DFT results

## Ti [Fm-3m], (110) surface, 4.3 Å film
PBEsol results
surface energy σ: 2.07 J/m2
experiment: Ti (phase not stated): mean surface energy = 1.7 J/m² (high temperature, printed temperature unit doubtful)

## manganese telluride (MnTe2) [Pa-3, cubic], (001) surface, 6.7-Å-thick slab
PBE results
surface energy σ: 0.24 J/m2

## ordered Sn0.25Si0.75O2 [C2, monoclinic], neutral Si vacancy (VSi) (site 2 of 2), calculated in a cell of 24 atoms
r²SCAN results
total magnetic moment per cell: 4 Bohr magnetons
maximum spin magnetic moment on a single atom: 0.804 Bohr magnetons

## ordered In0.8Ga0.2P [R3m, rhombohedral], (11-20) surface, 4.2-Å-thick slab
r²SCAN results
CBM depth below vacuum: 3.56 eV

## 1H-CaAlSi [P-6m2, hexagonal], (11-20) surface, 8.4-Å-thick slab
PBE results
surface energy σ: 0.99 J/m2

## Ga8TeSe3S4, sheet
r²SCAN results
remark: doubtful
ionization energy: 6.13 eV

## SnGe2SiO8 [Cmm2, orthorhombic], neutral O vacancy (VO) (next to 1 Ge, 1 Si and 1 Sn), 24-atom host supercell, chemical potentials taken from the elemental phases
PBE results
energy of formation: 3.66 eV

## L12 Co3Pd
MEAM (force field) results
shear sound speed (polycrystalline): 4.134 km/s
Debye temperature from elastic wave velocities: 592.3 K